Computed values

LAK on r²SCAN geometries predicts that a metal with a share of the trapped electrons at interstitial H (charge -1; with two electrons trapped on metals) in amorphous InGaZnO4 with a low mass density of 5.53 g cm⁻³ (remark: such values missed their lab check, which had only other elements; a learned potential made the glass; some sites may ionize in a larger cell; some sites aren't minima in HSE06; most sites include a lasting rearrangement of the glass; most sites are probably less stable than at charge +1) has a mean absolute ¹¹⁵In NQCC (C_Q) for 38 sites occupied by In of 274 MHz, a minimum magnitude of the ¹¹⁵In quadrupolar coupling constant C_Q over 38 In sites of 112 MHz, an unsigned quadrupolar coupling C_Q of the ¹¹⁵In nucleus, greatest value among 38 sites where the species is In of 575 MHz, a ¹¹⁵In NQCC (C_Q) magnitude scatter (1σ, N = 38 In sites) of 98 MHz, a mean absolute ¹¹⁵In NQCC (C_Q) for the 10 sites with 3 O in the first coordination shell of 313 MHz and a mean absolute ¹¹⁵In NQCC (C_Q) for the 22 sites with 4 O in the first coordination shell of 258 MHz.